YbPd3B (110) in Pm-3m was studied in r²SCAN+rVV10, where its electron work function equals 3.88 eV.
Within r²SCAN, GdHgCd2 (010) in Cmcm is found to have a surface energy γ of 0.73 J m-2.
MnCdBi in P4/nmm was studied in r²SCAN (remark: with spin-orbit coupling), where its formation energy with respect to competing phases equals 55 meV/atom.
CeCrSbO6 in P-31c was studied in r²SCAN+U, where its maximum local moment m_max equals 2.40 Bohr magnetons, its net magnetization equals 0.00 T and its energy gain of the FM state over the most stable alternative spin configuration equals -1 meV per magnetic atom.
Within HSE, Cs2Pb2Te3 in C2/c is found to have a calculated direct gap Eg^dir of 1.29 eV.
In4Ge2O8(OH)F3 in Pc was studied in r²SCAN, where its crystal density equals 5.63 g/cc, its formation energy with respect to competing phases equals 10 meV/atom and its atomisation energy per atom equals 4.51 eV per atom.
SrAg4In8 (110) in I4/mmm was studied in r²SCAN, where its electron work function equals 4.11 eV.
Hf15PtC8N8 (010) in P1 was studied in GGA-PBEsol, where its surface energy γ equals 1.95 J m-2.
Y7InO12 in P1 (no spin) was studied in r²SCAN, where its average volume per atom equals 14.8 A^3/atom.
Within r²SCAN, Na2Sn(SeO4)2 in R-3m is found to have a modulus of rigidity (G) of 11 GPa and an E-modulus of 32 GPa.
Mn2Fe3Ga3 (112) in Pmmm was studied in r²SCAN, where its surface energy γ equals 1.50 J m-2.
Within r²SCAN+U+rVV10, Cu2VO3(PO4) in Cc is found to have a bulk elastic modulus of 66 GPa.